{"compound": "zincblende SiGe", "space_group": "F-43m, No. 216", "system": "(O(i)–P(Ge)) defect complex, alloy in an ordered configuration", "method": "r²SCAN", "pair binding energy (> 0 is attractive) for (P(Ge)–O(i))• from P(Ge)• + O(i)× [eV]": 0.31}
{"compound": "Ac3Si2S8I", "space_group": "C2/c, No. 15", "system": "I(S), 8f (0.07, 0.15, 0.54)", "method": "DD-RSH-CAM", "ε(+/-) − Ev [eV]": 2.94, "Ec − ε(+/-) [eV]": 1.67}
{"compound": "MgAl2", "space_group": "I41/amd", "system": "(101) surface, ending in Al over Al, Al and Mg", "method": "r²SCAN", "surface energy [J/m2]": 0.93}
{"compound": "La4Si2O7S3", "space_group": "I41/amd, No. 141", "system": "Zr(La), 16h site at (0, 0.01, 0.34)", "method": "r²SCAN with HSE06 band edges", "unpaired-spin count for q = +1": 0.00, "unpaired-spin count for q = 0": 1, "unpaired-spin count for q = -1": 2}
{"compound": "Lu2Si2O7", "space_group": "C2/m, No. 12", "system": "Ho(Lu), growth conditions most conducive to defect formation", "method": "r²SCAN with HSE06 band edges", "defect formation energy E^f for a mid-gap Fermi level [eV]": 0.03}
{"compound": "Cu2LuO4", "space_group": "I41/a, No. 88", "system": "(101)-oriented surface, O-terminated, with O and 3 Cu beneath, from the bulk band edges", "method": "HSE", "VBM depth below vacuum [eV]": 8.40}
{"compound": "zincblende ZnSe", "system": "N(Se)", "method": "HSE", "remark": "shallow levels aren't counted", "only stable charge state [e]": -1}
{"compound": "AlCd2AgS4", "space_group": "I-42m, No. 121", "system": "V(S)", "method": "r²SCAN with HSE06 band edges", "ε(2+/0) − Ev [eV]": 1.04, "Ec − ε(2+/0) [eV]": 1.43}
{"compound": "TlZr2C MAX phase", "system": "(10-10)-oriented surface, terminated by Tl (out of Zr2Tl), with 2 Zr (out of Zr2Tl) and 2 C beneath", "method": "r²SCAN", "outward relaxation of surface Tl atoms relative to the slab center [Å]": -0.08}
{"compound": "Al3GaN4", "space_group": "P-43m, No. 215", "system": "Al(Ga), growth conditions most conducive to defect formation", "method": "r²SCAN with HSE06 band edges", "defect formation energy E^f for a mid-gap Fermi level [eV]": -0.02}
{"compound": "Sr3In2O6", "space_group": "I4/mmm", "system": "(103) surface, ending in Sr over 2 O", "method": "r²SCAN", "theoretical band gap at the surface [eV]": 0.65}
{"compound": "Au", "space_group": "Fm-3m", "system": "dilute Ge solute", "method": "r²SCAN", "remark": "it replaces Au", "solution energy relative to the elemental solute [eV]": 0.65, "enthalpy of solution at saturation [eV]": 0.65, "relaxation volume ΔV_rel [Å³ per solute atom]": 0.8, "vacancy–solute binding energy at the most strongly binding neighbor site [eV]": 0.13}
{"compound": "HfxPt1−xSe2 (x = 0.762)", "space_group": "P-3m1, No. 164", "system": "chemically disordered alloy", "method": "r²SCAN+rVV10", "mixing enthalpy [meV atom⁻¹]": 46.9, "interaction parameter Ω [eV per shared site]": 0.775, "net spin magnetization [μB per atom]": 0.00, "density ρ [g/cm3]": 7.67, "V/V_Vegard − 1 [%]": 1.4}
{"compound": "W3MgK4O12", "space_group": "P-1, No. 2", "system": "(010)-oriented surface, O-terminated, with K beneath", "method": "r²SCAN", "surface energy [J/m2]": 0.25}
{"compound": "half-Heusler NiScSb", "space_group": "F-43m, No. 216", "system": "H(i), growth conditions most conducive to defect formation", "method": "r²SCAN with HSE06 band edges", "remark": "further charges may be stable", "defect formation energy E^f for a mid-gap Fermi level [eV]": 1.70}
{"compound": "Sn2BaS5", "space_group": "Pccn, No. 56", "system": "(010)-oriented surface, BaS-terminated, with S beneath, from the bulk band edges", "method": "r²SCAN+rVV10", "VBM depth below vacuum [eV]": 4.87}